With DFT-r2SCAN, we obtain for In3SnO6 in #206 a lowest plasma frequency of any direction of 3.10 eV, a highest plasma frequency of any direction of 3.10 eV, a plasma frequency along a of 3.10 eV, a plasma frequency along b of 3.10 eV, a plasma frequency along c of 3.10 eV and a root-mean-square Fermi velocity of 7.51 10⁵ m/s.
Calculations on Sr4TiTa3O12 in #123 with DFT-r2SCAN yield a lowest plasma frequency of any direction of 3.87 eV, a highest plasma frequency of any direction of 4.28 eV, a plasma frequency along a of 4.28 eV, a plasma frequency along b of 4.28 eV, a plasma frequency along c of 3.87 eV and a root-mean-square Fermi velocity of 6.18 10⁵ m/s.